{"formula": "3C-SiC", "sg": "F-43m", "case": "Sr on Si's site, charge +2, 2 unpaired electrons, no free-carrier scattering", "xc": "HSE06 (partly with r2SCAN force constants) + T-matrix and Boltzmann transport", "remark": "the same calculation in r2SCAN missed its lab check on dopants that give free carriers; the defect's scattering is probably a little low; leaves out scattering by the defect's spin or reorientation; may not be converged in the phonon mesh; from a small supercell, whose images affect the defect strongly", "defect density threshold for 10% suppression of κ_ph at T = 300 K [cm⁻³]": 2.2e+18, "defect density threshold for 50% suppression of κ_ph at T = 300 K [cm⁻³]": 3.8e+19}
{"formula": "zinc-blende AlP", "case": "sulfur incorporated on the phosphorus sublattice, charge state +1, free-carrier scattering neglected", "xc": "r2SCAN + T-matrix and Boltzmann transport", "remark": "this method missed its lab check on dopants that give free carriers; the defect's scattering is probably a little low", "defect density threshold for 10% suppression of κ_ph at T = 300 K [cm⁻³]": 1.5e+20}